Computed values

Br6 Cd1 In1 Rb1 (P312, trigonal); DFT-LDA (remark: doubtful: it relaxed to a cell whose proportions differ from the given one's by over 8%); elastic constant C33 32.01 GPa; elastic constant C44 6.61 GPa; Poisson's ratio (Hill average) 0.405; longitudinal speed of sound in a polycrystal 2.789 km/s; transverse speed of sound in a polycrystal 1.117 km/s; elastic Debye temperature 119.2 K
TaS<sub>2</sub> (tantalum disulfide) (R-3m, rhombohedral); r²SCAN+D3(BJ); elastic constant C33 49.89 GPa; elastic constant C44 7.58 GPa; Poisson's ratio (Hill average) 0.268
ZrTi3Mn2 (P4/mmm); HSE; elastic constant C33 207.9 GPa; elastic constant C44 50.66 GPa; Poisson's ratio (Hill average) 0.299; longitudinal speed of sound in a polycrystal 6.112 km/s; transverse speed of sound in a polycrystal 3.274 km/s; elastic Debye temperature 436.9 K
Al7 Co5 Cu2 (P4/mmm, tetragonal); GGA-PBEsol; elastic constant C33 234.5 GPa; elastic constant C44 135.7 GPa; Poisson's ratio (Hill average) 0.251
F6 Nb1 Zn1 (P312, trigonal); GGA-PBEsol; elastic constant C33 103.2 GPa; elastic constant C44 34.94 GPa; Poisson's ratio (Hill average) 0.296; longitudinal speed of sound in a polycrystal 4.209 km/s; transverse speed of sound in a polycrystal 2.264 km/s; elastic Debye temperature 321.1 K
Ga1 Ir2 Ti1 (I4/mmm, tetragonal); r²SCAN; elastic constant C33 380.6 GPa; elastic constant C44 119.7 GPa; Poisson's ratio (Hill average) 0.299; longitudinal speed of sound in a polycrystal 5.297 km/s; transverse speed of sound in a polycrystal 2.836 km/s; elastic Debye temperature 388.5 K
Ti6CoGa2 (P-62m); DFT-LDA; elastic constant C33 218.6 GPa; elastic constant C44 65.83 GPa; Poisson's ratio (Hill average) 0.307
Co1 Fe2 Mn2 (R-3m, rhombohedral); GGA-PBEsol; elastic constant C33 623.3 GPa; elastic constant C44 139.3 GPa; Poisson's ratio (Hill average) 0.268; longitudinal speed of sound in a polycrystal 7.588 km/s; transverse speed of sound in a polycrystal 4.272 km/s; elastic Debye temperature 655.3 K
Ni12 Sb3 Zn1 (P4/mmm, tetragonal); HSE; elastic constant C33 259.7 GPa; elastic constant C44 101.2 GPa; Poisson's ratio (Hill average) 0.306
Bi2 Ge1 Zr6 (P-62m, hexagonal); GGA-PBEsol; elastic constant C33 172.2 GPa; elastic constant C44 62.69 GPa; Poisson's ratio (Hill average) 0.297; longitudinal speed of sound in a polycrystal 4.653 km/s; transverse speed of sound in a polycrystal 2.500 km/s; elastic Debye temperature 296.4 K
Hf2NiAsP (P63/mmc); GGA-PBEsol; elastic constant C33 198.3 GPa; elastic constant C44 114.7 GPa; Poisson's ratio (Hill average) 0.284; longitudinal speed of sound in a polycrystal 5.104 km/s; transverse speed of sound in a polycrystal 2.803 km/s; elastic Debye temperature 369.7 K
LaRhNiGa2 (P4/nmm); GGA-PBEsol; elastic constant C33 169.1 GPa; elastic constant C44 37.59 GPa; Poisson's ratio (Hill average) 0.354; longitudinal speed of sound in a polycrystal 4.524 km/s; transverse speed of sound in a polycrystal 2.148 km/s; elastic Debye temperature 277.1 K
Zr2TaMoC4 (R3m); GGA-PBEsol; elastic constant C33 509.4 GPa; elastic constant C44 228.0 GPa; Poisson's ratio (Hill average) 0.226; longitudinal speed of sound in a polycrystal 7.758 km/s; transverse speed of sound in a polycrystal 4.617 km/s; elastic Debye temperature 673.4 K
Co1 Cu1 Sn4 (P4/mmm, tetragonal); GGA-PBEsol; elastic constant C33 142.5 GPa; elastic constant C44 32.82 GPa; Poisson's ratio (Hill average) 0.326; longitudinal speed of sound in a polycrystal 4.080 km/s; transverse speed of sound in a polycrystal 2.072 km/s; elastic Debye temperature 253.7 K
Ag2 Cu1 In1 Se4 (I-42m, tetragonal); GGA-PBEsol; elastic constant C33 61.93 GPa; elastic constant C44 13.00 GPa; Poisson's ratio (Hill average) 0.413
C2 N1 Ta1 Zr2 (P3m1, trigonal); GGA-PBEsol; elastic constant C33 475.6 GPa; elastic constant C44 204.9 GPa; Poisson's ratio (Hill average) 0.227; longitudinal speed of sound in a polycrystal 7.423 km/s; transverse speed of sound in a polycrystal 4.414 km/s; elastic Debye temperature 638.1 K